Computed values

## α-cristobalite SiO$_{2}$(101) (4.9 single silanols per nm²) with adsorbed SiCl$_{3}$, molecularly adsorbed at 0.61 per nm²
ωB97M-V//r²SCAN+rVV10 results
remark: the same calculation in r2SCAN+rVV10 missed its lab check
E$_{slab}$+ads − E$_{slab}$ − E$_{ads}$,free: -0.50 eV

## amorphous InGaZnO4, In atom (bonded to 4 O; 3.01 Å from the defect) at an O vacancy (charge +2; the missing O was bonded to 2 In and 1 Zn; nearest metals In at 2.2 Å, Ga at 2.4 Å, Zn at 2.7 Å, Ga at 3.0 Å and In at 3.0 Å)
LAK on r²SCAN geometries results
remark: such values missed their lab check, which had only other elements; a learned potential made the glass
¹¹⁵In quadrupole coupling C_Q (eQV_zz/h): 415 MHz

## otherwise clean Si0.25Ge0.75(001)-2×1, strained to the lattice of Si (−3.0%), reaction Cl* + H* → HCl(g) (recombinative desorption) at the two atoms of one dimer (Si-Cl and Si-H), 2.36 nm² cell
r²SCAN+rVV10 results
remark: this method missed its lab check on barriers; one random arrangement of the alloy; the saddle may be that of another motion
activation barrier: 2.52 eV
E$_{a}$,rev (from an intermediate): 1.27 eV
overall kinetic barrier for reaction and desorption (largest cumulative climb between any state and a later one): 2.85 eV

## one added water molecule (whole or as two hydroxyls) in amorphous Ga-Zn oxide (Ga:Zn = 1:1), at a site beside a void where it rests at charge 0 as two hydroxyls, with O bonded to Ga at 2.01 Å, Zn at 2.10 Å, Ga at 2.14 Å, and O bonded to Ga at 2.01 Å, Zn at 2.04 Å, Fermi level at the conduction band minimum, against water vapour
r²SCAN results
remark: a learned potential made the glass; not checked against measurements, and a related check on crystals missed; without dispersion; one site in one model
E$_{form}$, charge state 0: -0.59 eV

## the reaction HCOOH* → COOH* + H* on Ru(0001) precovered with 1.9 (EtCp) per nm², 1.59 nm² cell
r²SCAN+rVV10//rev-vdW-DF2 results
remark: the same calculation in rev-vdW-DF2 missed its lab check on clean surfaces' barriers; the clean surface's cell may differ in width
change in apparent activation energy relative to the clean surface, both measured from the gas phase: 0.19 eV

## a-Si$_{4}$O$_{5}$N$_{2}$, reaction Si-N + HF → Si-F + H-N of one molecule with one Si-N bond, for one typical Si–N bond of length 1.73 Å, Si bound to 2 O and 2 N, departing N bound to 3 Si, Si–N–Si angles of 131° and 131° to this bond
rev-vdW-DF2 on r²SCAN+rVV10 geometries results
remark: not checked against measurements; a learned potential made the glass
ΔE(free molecule + empty glass → pre-reaction complex): -0.43 eV

## gas-phase reaction SiCl3(NEt2) → SiHCl3 + EtN=CHMe
ωB97M-V//PBE0-D3(BJ) results
remark: not checked against measurements
reaction enthalpy at 298 K: 151.6 kJ/mol
Gibbs free energy change of the reaction at 298 K and 1 bar: 98 kJ/mol
Gibbs free energy change of the reaction at 500 K and 1 bar: 60 kJ/mol
Gibbs free energy change of the reaction at 700 K and 1 bar: 21 kJ/mol

## P4mm BaTiO$_{3}$(001) ferroelectric capacitor with SrO-terminated SrVO$_{3}$(001) top and bottom electrodes in short circuit, 17 cation planes thick, ending in TiO2, cubic perovskite SrVO3 strained to fit the film, abrupt single-domain model, planes counted from the interface that the polarization points away from
r²SCAN+rVV10 results
remark: not checked against measurements
DOS at the Fermi level in cation layer 7: 0.00072 per eV per cation
DOS at the Fermi level in cation layer 8: 3.5e-05 per eV per cation
DOS at the Fermi level in cation layer 9: 0.0047 per eV per cation
DOS at the Fermi level in cation layer 10: 0.00019 per eV per cation
DOS at the Fermi level in cation layer 11: 0.026 per eV per cation
DOS at the Fermi level in cation layer 12: 0.00077 per eV per cation